Computed values

am-Si2N2O
functional: DD-PBE0 on r²SCAN+rVV10 cells
remark: a learned potential made the glass
calculated HOMO-LUMO gap, band tails counted: 5.89 eV